r2SCAN and r2SCAN+rVV10 run on 3R-WSe2 finished: largest component of the Pockels tensor = 1.23 pm/V, maximum electro-optic figure of merit n³r = 26.7 pm/V, largest electro-optic n³r normalised to the permittivity along the field = 3.07 pm/V
r²SCAN run on Ag2SiO3 (space group P212121) finished: largest component of the Pockels tensor = 0.32 pm/V, maximum electro-optic figure of merit n³r = 2.82 pm/V, largest electro-optic n³r normalised to the permittivity along the field = 0.32 pm/V
r²SCAN run on SnB4S7 (space group Pmn21) finished: largest component of the Pockels tensor = 3.99 pm/V, maximum electro-optic figure of merit n³r = 67.6 pm/V, largest electro-optic n³r normalised to the permittivity along the field = 5.97 pm/V
r²SCAN run on YWN3 (space group Ama2) finished: largest component of the Pockels tensor = 3.14 pm/V, maximum electro-optic figure of merit n³r = 51.3 pm/V, largest electro-optic n³r normalised to the permittivity along the field = 2.70 pm/V
r²SCAN run on In(NO3)3 (space group Cc) finished: largest component of the Pockels tensor = 4.05 pm/V, maximum electro-optic figure of merit n³r = 14.9 pm/V, largest electro-optic n³r normalised to the permittivity along the field = 2.67 pm/V
r²SCAN run on SrPdWO6 (space group P312) finished: largest component of the Pockels tensor = 1.02 pm/V, maximum electro-optic figure of merit n³r = 14.6 pm/V, largest electro-optic n³r normalised to the permittivity along the field = 0.88 pm/V
r²SCAN run on CaAl2Si2O8 (space group P21) finished: largest component of the Pockels tensor = 0.54 pm/V, maximum electro-optic figure of merit n³r = 2.16 pm/V, largest electro-optic n³r normalised to the permittivity along the field = 0.31 pm/V
r²SCAN run on Mg2ZnO3 (space group Cc) finished: largest component of the Pockels tensor = 2.02 pm/V, maximum electro-optic figure of merit n³r = 11.6 pm/V, largest electro-optic n³r normalised to the permittivity along the field = 1.81 pm/V
r²SCAN run on HoNiSb (space group F-43m) finished: largest component of the Pockels tensor = 2.52 pm/V, maximum electro-optic figure of merit n³r = 172 pm/V, largest electro-optic n³r normalised to the permittivity along the field = 8.75 pm/V, optical index n = 4.085
r²SCAN run on Ca2AsPO7 (space group Cm) finished: largest component of the Pockels tensor = 1.24 pm/V, maximum electro-optic figure of merit n³r = 5.66 pm/V, largest electro-optic n³r normalised to the permittivity along the field = 0.69 pm/V
r²SCAN run on GaAlAsP (space group R3m) finished: largest component of the Pockels tensor = 1.86 pm/V, maximum electro-optic figure of merit n³r = 49.8 pm/V, largest electro-optic n³r normalised to the permittivity along the field = 4.51 pm/V
r²SCAN run on BaSrCu2S2F2 (space group P4mm) finished: largest component of the Pockels tensor = 1.72 pm/V, maximum electro-optic figure of merit n³r = 22.2 pm/V, largest electro-optic n³r normalised to the permittivity along the field = 1.92 pm/V
r2SCAN and r2SCAN+rVV10 run on CuInSe2 (space group I-42m) finished: largest component of the Pockels tensor = 4.93 pm/V, maximum electro-optic figure of merit n³r = 90.5 pm/V, largest electro-optic n³r normalised to the permittivity along the field = 8.16 pm/V
r2SCAN and r2SCAN+rVV10 run on CuZn2AlTe4 (space group I-42m) finished: largest component of the Pockels tensor = 3.44 pm/V, maximum electro-optic figure of merit n³r = 81.1 pm/V, largest electro-optic n³r normalised to the permittivity along the field = 7.90 pm/V
r²SCAN run on Nb2FePdSn2 (space group I-42d) finished: largest component of the Pockels tensor = 3.10 pm/V, maximum electro-optic figure of merit n³r = 377 pm/V, largest electro-optic n³r normalised to the permittivity along the field = 9.23 pm/V
r²SCAN run on YScGe2O7 (space group C2) finished: largest component of the Pockels tensor = 2.05 pm/V, maximum electro-optic figure of merit n³r = 13.0 pm/V, largest electro-optic n³r normalised to the permittivity along the field = 1.24 pm/V
r²SCAN run on Sm3TaO7 (space group C2221) finished: largest component of the Pockels tensor = 0.62 pm/V, maximum electro-optic figure of merit n³r = 5.50 pm/V, largest electro-optic n³r normalised to the permittivity along the field = 0.24 pm/V
r²SCAN run on 33R-SiC (space group R3m) finished: largest component of the Pockels tensor = 0.31 pm/V, maximum electro-optic figure of merit n³r = 5.22 pm/V, largest electro-optic n³r normalised to the permittivity along the field = 0.53 pm/V
r²SCAN run on Y2VO4(PO4) (space group I-4m2) finished: largest component of the Pockels tensor = 1.02 pm/V, maximum electro-optic figure of merit n³r = 6.23 pm/V, largest electro-optic n³r normalised to the permittivity along the field = 0.55 pm/V
r²SCAN run on Zn2Si2As3P (space group C2) finished: largest component of the Pockels tensor = 2.90 pm/V, maximum electro-optic figure of merit n³r = 100 pm/V, largest electro-optic n³r normalised to the permittivity along the field = 8.14 pm/V
r2SCAN and r2SCAN+rVV10 run on ZrWMoO8 (space group P3m1) finished: largest component of the Pockels tensor = 1.10 pm/V, maximum electro-optic figure of merit n³r = 8.29 pm/V, largest electro-optic n³r normalised to the permittivity along the field = 0.67 pm/V
r²SCAN run on NaP (space group P212121) finished: largest component of the Pockels tensor = 2.65 pm/V, maximum electro-optic figure of merit n³r = 38.9 pm/V, largest electro-optic n³r normalised to the permittivity along the field = 3.09 pm/V
r²SCAN run on Ho3GaO6 (space group Cmc21) finished: largest component of the Pockels tensor = 1.91 pm/V, maximum electro-optic figure of merit n³r = 15.0 pm/V, largest electro-optic n³r normalised to the permittivity along the field = 1.14 pm/V
r²SCAN run on Li6AsS5I (space group Cc) finished: largest component of the Pockels tensor = 1.87 pm/V, maximum electro-optic figure of merit n³r = 14.7 pm/V, largest electro-optic n³r normalised to the permittivity along the field = 2.00 pm/V
r²SCAN run on Mg2ZrSnO6 (space group R3) finished: largest component of the Pockels tensor = 3.83 pm/V, maximum electro-optic figure of merit n³r = 28.2 pm/V, largest electro-optic n³r normalised to the permittivity along the field = 1.78 pm/V
r²SCAN run on chalcopyrite BeSnP2 finished: largest component of the Pockels tensor = 1.26 pm/V, maximum electro-optic figure of merit n³r = 40.0 pm/V, largest electro-optic n³r normalised to the permittivity along the field = 3.39 pm/V
r²SCAN run on Y3CuSnS7 (space group P63) finished: largest component of the Pockels tensor = 1.11 pm/V, maximum electro-optic figure of merit n³r = 20.7 pm/V, largest electro-optic n³r normalised to the permittivity along the field = 1.40 pm/V
r²SCAN run on AgBS2 (space group P21) finished: largest component of the Pockels tensor = 6.08 pm/V, maximum electro-optic figure of merit n³r = 105 pm/V, largest electro-optic n³r normalised to the permittivity along the field = 11.8 pm/V
r2SCAN and r2SCAN+rVV10 run on Mg2CdZnSe4 (space group I-42m) finished: largest component of the Pockels tensor = 1.99 pm/V, maximum electro-optic figure of merit n³r = 23.8 pm/V, largest electro-optic n³r normalised to the permittivity along the field = 2.98 pm/V
r²SCAN run on Ca2Ga2O5 (space group Ima2) finished: largest component of the Pockels tensor = 2.25 pm/V, maximum electro-optic figure of merit n³r = 15.2 pm/V, largest electro-optic n³r normalised to the permittivity along the field = 0.89 pm/V
r²SCAN run on CsLi(NH2)2 (space group P6222) finished: largest component of the Pockels tensor = 0.94 pm/V, maximum electro-optic figure of merit n³r = 4.70 pm/V, largest electro-optic n³r normalised to the permittivity along the field = 0.41 pm/V
r²SCAN run on BaBe(PO4)F (space group Cc) finished: largest component of the Pockels tensor = 3.48 pm/V, maximum electro-optic figure of merit n³r = 15.4 pm/V, largest electro-optic n³r normalised to the permittivity along the field = 1.34 pm/V